intermetallic ThZn₄ in I4/mmm, tetragonal was studied in r2SCAN, where its EFG V_zz (Th) equals 21.2 ×10²¹ V/m², its Th quadrupolar asymmetry parameter η_Q equals 0.00, its abs(C_Q) for Th equals 1595 MHz and its highest zero-field quadrupole resonance frequency of the Th nuclei equals 479 MHz.

Within r2SCAN, intermetallic La₃AlSn₃ in C2/m, monoclinic is found to have an EFG V_zz (Al) of 0.66 ×10²¹ V/m², an Al quadrupolar asymmetry parameter η_Q of 0.43, an abs(C_Q) for Al of 2.32 MHz and a highest zero-field quadrupole resonance frequency of the Al nuclei of 0.674 MHz.

Within r²SCAN+rVV10, NaCdIrCl6 in P-31c is found to have an EFG V_zz (Na) of -0.145 ×10²¹ V/m², a Na quadrupolar asymmetry parameter η_Q of 0.00, an abs(C_Q) for Na of 0.364 MHz, a highest zero-field quadrupole resonance frequency of the Na nuclei of 0.182 MHz, an EFG V_zz (Cd) of 3.66 ×10²¹ V/m² and a Cd quadrupolar asymmetry parameter η_Q of 0.00.

Sc₈Si₃Te₄S in R-3m, rhombohedral was studied in r2SCAN, where its EFG V_zz (Si) equals 0.27 ×10²¹ V/m², its Si quadrupolar asymmetry parameter η_Q equals 0.71, its EFG V_zz (S) equals -0.29 ×10²¹ V/m², its S quadrupolar asymmetry parameter η_Q equals 0.00, its abs(C_Q) for S equals 0.479 MHz and its highest zero-field quadrupole resonance frequency of the S nuclei equals 0.239 MHz.

intermetallic Ba₆NiAg in P-31c, trigonal was studied in r2SCAN, where its EFG V_zz (Ba) equals -6.79 ×10²¹ V/m², its Ba quadrupolar asymmetry parameter η_Q equals 0.34, its abs(C_Q) for Ba equals 38.7 MHz and its highest zero-field quadrupole resonance frequency of the Ba nuclei equals 19.7 MHz.

calcium plutonium tantalum nitride (Ca₃Pu₂TaN₆) in C2/m, monoclinic was studied in r2SCAN, where its EFG V_zz (Ta) equals -5.29 ×10²¹ V/m², its Ta quadrupolar asymmetry parameter η_Q equals 0.13, its abs(C_Q) for Ta equals 405 MHz and its highest zero-field quadrupole resonance frequency of the Ta nuclei equals 86.7 MHz.

Ba2AgRhO6 in I4/m was studied in r2SCAN, where its EFG V_zz (Ag) equals -7.36 ×10²¹ V/m², its Ag quadrupolar asymmetry parameter η_Q equals 0.00, its EFG V_zz (Ba) equals -7.84 ×10²¹ V/m², its Ba quadrupolar asymmetry parameter η_Q equals 0.00, its abs(C_Q) for Ba equals 44.7 MHz and its highest zero-field quadrupole resonance frequency of the Ba nuclei equals 22.4 MHz.

Within r2SCAN, SrMoCoP2 in I-4m2 is found to have an EFG V_zz (Sr) of -4.62 ×10²¹ V/m², a Sr quadrupolar asymmetry parameter η_Q of 0.01, an abs(C_Q) for Sr of 34.1 MHz, a highest zero-field quadrupole resonance frequency of the Sr nuclei of 5.68 MHz, an EFG V_zz (Mo) of 4.64 ×10²¹ V/m² and a Mo quadrupolar asymmetry parameter η_Q of 0.01.

Within r2SCAN, Hf₄Au₂CN in P-3m1, trigonal is found to have an EFG V_zz (C) of 0.08 ×10²¹ V/m², a C quadrupolar asymmetry parameter η_Q of 0.00, an EFG V_zz (N) of -0.74 ×10²¹ V/m², a N quadrupolar asymmetry parameter η_Q of 0.00, an abs(C_Q) for N of 0.367 MHz and a highest zero-field quadrupole resonance frequency of the N nuclei of 0.276 MHz.

Within r2SCAN, NbMn12 in I-4m2 is found to have an EFG V_zz (Nb) of -0.74 ×10²¹ V/m², a Nb quadrupolar asymmetry parameter η_Q of 0.00, an abs(C_Q) for Nb of 5.75 MHz and a highest zero-field quadrupole resonance frequency of the Nb nuclei of 0.958 MHz.

Within r2SCAN, Ba2RhIrZn6 in R-3m is found to have an EFG V_zz (Zn) of -13.4 ×10²¹ V/m², a Zn quadrupolar asymmetry parameter η_Q of 0.11, an abs(C_Q) for Zn of 39.4 MHz and a highest zero-field quadrupole resonance frequency of the Zn nuclei of 11.8 MHz.

Within r²SCAN+rVV10, radium strontium telluride (RaSr₂Te₃) in P-3m1, trigonal is found to have an EFG V_zz (Ra) of -6.81 ×10²¹ V/m², a Ra quadrupolar asymmetry parameter η_Q of 0.00, an EFG V_zz (Sr) of 0.55 ×10²¹ V/m², a Sr quadrupolar asymmetry parameter η_Q of 0.00, an abs(C_Q) for Sr of 4.02 MHz and a highest zero-field quadrupole resonance frequency of the Sr nuclei of 0.670 MHz.

intermetallic La₄CoCd in F-43m, cubic was studied in r2SCAN, where its EFG V_zz (Co) equals 4.79 ×10²¹ V/m², its Co quadrupolar asymmetry parameter η_Q equals 0.00, its abs(C_Q) for Co equals 48.6 MHz, its highest zero-field quadrupole resonance frequency of the Co nuclei equals 10.4 MHz, its EFG V_zz (Cd) equals 0.05 ×10²¹ V/m² and its Cd quadrupolar asymmetry parameter η_Q equals 0.00.

Within r2SCAN, RbBa2SbO5 in Immm is found to have an EFG V_zz (Rb) of 9.87 ×10²¹ V/m², a Rb quadrupolar asymmetry parameter η_Q of 0.26, an abs(C_Q) for Rb of 31.9 MHz, a highest zero-field quadrupole resonance frequency of the Rb nuclei of 16.1 MHz, an EFG V_zz (Ba) of 10.1 ×10²¹ V/m² and a Ba quadrupolar asymmetry parameter η_Q of 0.88.

Within r²SCAN+rVV10, thallium lanthanum indium chloride (Tl₂LaInCl₆) in P2₁/c, monoclinic is found to have an EFG V_zz (In) of 2.32 ×10²¹ V/m², an In quadrupolar asymmetry parameter η_Q of 0.54, an abs(C_Q) for In of 43.3 MHz and a highest zero-field quadrupole resonance frequency of the In nuclei of 7.04 MHz.

SnW₃(PO₄)₆ in P1, triclinic was studied in r²SCAN+U, where its EFG V_zz (Sn) equals 1.50 ×10²¹ V/m² and its Sn quadrupolar asymmetry parameter η_Q equals 0.11.